First-principles data

formula, system, theory, remark, "log10 of the reaction probability per collision from the gas (300 °C, if the layer doesn't block it)"
reaction Co(tmeda)Cl2* → CoCl2* + tmeda* on Si-terminated CoSi2(111) precovered with 8.1 H per nm², "1.49 nm² cell, tmeda: tetramethylethylenediamine", harmonic transition-state theory on r2SCAN+rVV10//rev-vdW-DF2, "the same calculation in rev-vdW-DF2 missed its lab check on clean surfaces' barriers; the layer has a lower arrangement that the search missed; may be too fast, as any rise to the separated fragments isn't counted", 0.0
the reaction chd* → cyclo[CH2CHCHCHCHCH]* + H* on Ru(0001) precovered with 1.3 hfac per nm², "1.59 nm² cell, chd: 1,3-cyclohexadiene, hfac: hexafluoroacetylacetonate", harmonic transition-state theory on rev-vdW-DF2, "this method missed its lab check on clean surfaces' barriers; any barrier to entering the layer is left out; may be too fast, as any rise to the separated fragments isn't counted", 0.0
reaction Rh(CH2CHCHCH2)(Cp)* → Rh(Cp)* + CH2CHCHCH2* on Rh(111) precovered with 1.9 (Cp) per nm², cell cross-section 1.57 nm^2, harmonic transition-state theory on RPBE//rev-vdW-DF2, "the barrier may be too high, as the path starts above the reactants' lowest state; DFT didn't follow the whole path; may be too fast, as any rise to the separated fragments isn't counted", -31.8
the reaction MoI4* → MoI3* + I* on Mo(110) precovered with 3.6 C2H5 per nm², 1.12 nm² cell, harmonic transition-state theory on rev-vdW-DF2, "this method missed its lab check on clean surfaces' barriers; the barrier may be too high, as the path starts above the reactants' lowest state; the saddle has no imaginary mode on a rigid slab; the layer rearranges into a higher form than its reference, and a lower one may exist; may be too fast, as any rise to the separated fragments isn't counted", 0.0
reaction Ru(C6H6)(chd)* → Ru(cyclo[CCHCHCHCHCH])(chd)* + H* on Al-terminated RuAl(100) precovered with 16.1 H per nm², "1.61 nm² cell, chd: 1,3-cyclohexadiene", harmonic transition-state theory on r2SCAN+rVV10//rev-vdW-DF2, "the same calculation in rev-vdW-DF2 missed its lab check on clean surfaces' barriers; the barrier may be too high, as the path starts above the reactants' lowest state; any barrier to entering the layer is left out; may be too fast, as any rise to the separated fragments isn't counted", -4.2
decomposition of surface-bound CH3CH2I to surface-bound C2H5 and I on Ir(111) with 2.9 coadsorbed CH2CHCH2 per nm², cell cross-section 1.03 nm^2, harmonic transition-state theory on rev-vdW-DF2, "this method missed its lab check on clean surfaces' barriers; the program warned about an electronic state; the layer rearranges into a higher form than its reference, and a lower one may exist; any barrier to entering the layer is left out", -0.9